zinc-blende BP, at 300 K
functional: r2SCAN meta-GGA
median phonon mean free path for heat conduction: 630 nm
median velocity of the phonons responsible for heat conduction: 6.6 km/s
τ_median of heat-conducting phonons: 93 ps

InGeSbO6 (P42nm, no. 102), at 600 K
functional: r2SCAN meta-GGA
median phonon mean free path for heat conduction: 24 nm
median velocity of the phonons responsible for heat conduction: 3.7 km/s
τ_median of heat-conducting phonons: 5.8 ps

Ba4YMn3O12 (R-3m), at 300 K
functional: r2SCAN+U
median phonon mean free path for heat conduction: 7.4 nm
median velocity of the phonons responsible for heat conduction: 2.2 km/s
τ_median of heat-conducting phonons: 3.9 ps

Ga2V2O7 (C2/c), at 300 K
functional: r2SCAN+U
median phonon mean free path for heat conduction: 15 nm
median velocity of the phonons responsible for heat conduction: 3.0 km/s
τ_median of heat-conducting phonons: 4.6 ps

GaInN2 (Pmc21, no. 26), at 300 K
functional: r2SCAN meta-GGA
median phonon mean free path for heat conduction: 270 nm
median velocity of the phonons responsible for heat conduction: 3.1 km/s
τ_median of heat-conducting phonons: 85 ps

TiMg2Y3S8 (R-3m, no. 166), at 300 K
functional: r2SCAN meta-GGA
median phonon mean free path for heat conduction: 120 nm
median velocity of the phonons responsible for heat conduction: 2.8 km/s
τ_median of heat-conducting phonons: 34 ps

BeLiAs (P4/nmm, no. 129), at 300 K
functional: r2SCAN meta-GGA
median phonon mean free path for heat conduction: 18 nm
median velocity of the phonons responsible for heat conduction: 3.2 km/s
τ_median of heat-conducting phonons: 5.9 ps

phenacite-type Zn2GeO4, at 600 K
functional: r2SCAN meta-GGA
median phonon mean free path for heat conduction: 20 nm
median velocity of the phonons responsible for heat conduction: 2.3 km/s
τ_median of heat-conducting phonons: 5.9 ps

CrFeTeO6 (P42nm, no. 102), at 300 K
functional: r2SCAN+U
median phonon mean free path for heat conduction: 100 nm
median velocity of the phonons responsible for heat conduction: 4.2 km/s
τ_median of heat-conducting phonons: 20 ps

Ni9O10 (P-1, no. 2), at 300 K
functional: r2SCAN+U
median phonon mean free path for heat conduction: 59 nm
median velocity of the phonons responsible for heat conduction: 3.7 km/s
τ_median of heat-conducting phonons: 14 ps

ErTlS2 (R-3m, no. 166), at 300 K
functional: r2SCAN+rVV10
median phonon mean free path for heat conduction: 11 nm
median velocity of the phonons responsible for heat conduction: 1.8 km/s
τ_median of heat-conducting phonons: 5.9 ps

Sr2Ta2O7 (C2/m), at 300 K
functional: r2SCAN meta-GGA
median phonon mean free path for heat conduction: 29 nm
median velocity of the phonons responsible for heat conduction: 2.5 km/s
τ_median of heat-conducting phonons: 11 ps

n = 2 Ruddlesden–Popper Ti2Sr3O7, at 300 K
functional: r2SCAN meta-GGA
median phonon mean free path for heat conduction: 3.2 nm
median velocity of the phonons responsible for heat conduction: 3.8 km/s
τ_median of heat-conducting phonons: 1.0 ps

InYBaO4 (P21/c, no. 14), at 600 K
functional: r2SCAN meta-GGA
median phonon mean free path for heat conduction: 26 nm
median velocity of the phonons responsible for heat conduction: 2.7 km/s
τ_median of heat-conducting phonons: 8.5 ps

KTbS2 (R-3m), at 300 K
functional: r2SCAN+rVV10
median phonon mean free path for heat conduction: 25 nm
median velocity of the phonons responsible for heat conduction: 2.3 km/s
τ_median of heat-conducting phonons: 11 ps

SnCrBiO6 (P42nm, no. 102), at 300 K
functional: r2SCAN+U
median phonon mean free path for heat conduction: 110 nm
median velocity of the phonons responsible for heat conduction: 3.3 km/s
τ_median of heat-conducting phonons: 30 ps